DFT results

MACE-MPA-0 (machine-learned potential) predicts that monoclinic Cs$_{2}$BaSn$_{2}$Te$_{4}$ [No. 12] has a G$_{VRH}$ of 6.61 GPa, an E$_{VRH}$ of 16.86 GPa, a Poisson's ratio ν$_{H}$ in the Hill approximation of 0.276, a speed of sound (longitudinal, polycrystalline) of 2.112 km s⁻¹, a polycrystalline shear wave velocity of 1.175 km s⁻¹ and a Debye temperature Θ$_{D}$ from the average sound velocity of 110.0 K. EAM (force field) gives tetragonal CoPt$_{4}$Ni [No. 123] a G$_{VRH}$ of 68.31 GPa, an E$_{VRH}$ of 187.4 GPa, an elastic modulus C$_{11}$ of 360.6 GPa, an elastic modulus C$_{12}$ of 185.3 GPa, an elastic modulus C$_{13}$ of 214.3 GPa and an elastic modulus C$_{33}$ of 266.1 GPa.